Simulation summary

With HSE06, we obtain for the N 1s core level of C16H12CoN2O6 (P21/c) an electron binding energy with the valence band edge Ev taken as zero of 396.17 eV. Calculations on Mg2SnSiN4 (I-42m) with r²SCAN yield an E_form of -0.86 eV/atom. Calculations on LiNi2P2 (I4/mmm) with r²SCAN yield a Drude plasma frequency in the a direction of 4.6 eV and an ωp (E ∥ c) of 4.5 eV. Calculations on holes in the valence band of baddeleyite (zirconium oxide) with HSE06 with spin–orbit coupling yield a 600 K Seebeck coefficient when doped to 1e+18 carriers per cubic centimeter of 748 μV K⁻¹, a 600 K Seebeck coefficient when doped to 1e+19 carriers per cubic centimeter of 550 μV K⁻¹, a 600 K Seebeck coefficient when doped to 1e+20 carriers per cubic centimeter of 352 μV K⁻¹ and a 600 K Seebeck coefficient when doped to 1e+21 carriers per cubic centimeter of 156 μV K⁻¹.